rev-vdW-DF2 predicts that the band of the wag of CH2 bonded to C and Si (one mode per cell) at the reacting site after the step O-H* + Si(nPr)Cl3 → O-Si(nPr)Cl2* + HCl on amorphous SiO2 with 4.1 OH per nm² (1.5 nm² cell) (remark: such values missed their lab check in r2SCAN+rVV10; one small patch, and a learned potential made the glass; the product may have lower forms) has a harmonic frequency of 1190 cm^-1.

PBEsol gives the band of the twist of GeH2 bonded to two Si (mixed with the wag of GeH2 bonded to two Si; one mode per cell) at the reacting site before the step Cl* + H* → HCl(g) (with one atom from each of two neighbouring top atoms that aren't dimerised (GeH-Cl and GeH-H); each site atom also has an outer H) on (2×1) Si(001) with H termination everywhere else (A<sub>cell</sub> = 2.4 nm²) a harmonic frequency of 561 cm^-1.

rev-vdW-DF2 predicts that the band of the Hf-O stretch of OH bonded to Hf (3 modes per cell) on amorphous HfO<sub>2</sub> with 6.7 OH/nm² (A<sub>cell</sub> = 1.2 nm²) (remark: such values missed their lab check in r2SCAN+rVV10; one small patch, and a learned potential made the glass) has an intensity-weighted average harmonic wavenumber of 535 cm^-1.